First-principles data

According to r²SCAN+rVV10, Ca2P2S6 in P21/c has a bulk modulus K of 41 GPa.